Calculated properties

formula	symmetry	method	remark	result
zinc titanium telluride ZnTi2Te4	Cm	DFT (r2SCAN)	the magnetic order is undecided	largest site-resolved magnetic moment 0.96 μB; saturation magnetisation μ_0M_s 0.12 T; modulus of the electron spin polarization P(EF) 79 %; lowest energy among non-FM spin configurations, referenced to FM 0.0 meV per magnetic atom
YAu2O4	C2/c	DFT (r2SCAN)	-	largest site-resolved magnetic moment 0.44 μB; saturation magnetisation μ_0M_s 0.00 T; lowest energy among non-FM spin configurations, referenced to FM -11 meV per magnetic atom